DFT results

When missing O atom with H added, near the boundary of amorphous HfO2 on amorphous SiO2 (within non-crystalline HfO2, 2.0 Å from interface no. 1) is calculated with r²SCAN (remark: one site in one model; a metastable level in HSE06; the glass itself may hold the carrier; includes a wider rearrangement of the stack; the same calculation in HSE06 missed its lab check), the 0/-1 CTL referenced to the VBM of amorphous HfO2 is 3.56 eV, the -1/-2 CTL referenced to the VBM of amorphous HfO2 is 4.18 eV and the -2/-3 CTL referenced to the VBM of amorphous HfO2 is 4.10 eV.